r2SCAN+D3(BJ)-ATM gives the (001) face of tetragonal Sc₄CSn₂ (I4/mmm) (14.8 Å thick film) a surface energy per unit area of 0.80 J/m2.
PBEsol predicts that tetragonal GaAl₄As₅ (I4̄m2) has a hole effective mass mh* harmonically averaged over directions of 0.203 mₑ, a Voigt–Reuss–Hill shear modulus of 40.26 GPa, an E_VRH of 101.7 GPa, a Poisson's ratio (Voigt–Reuss–Hill average) of 0.264 and a Vickers hardness predicted by an empirical model of 6.079 GPa.
SevenNet-0 (machine-learned potential) predicts that the (100) face of monoclinic MgAg₈In₂ (C2/m) (21.5 Å thick film) has a surface energy per unit area of 0.60 J/m2.
HSE06 gives monoclinic Zn₄HfSnO₈ (P2/m) a calculated maximum bandgap in the neighbourhood of the Fermi energy of 3.420 eV and a calculated gap between the highest occupied and lowest unoccupied levels of 3.420 eV.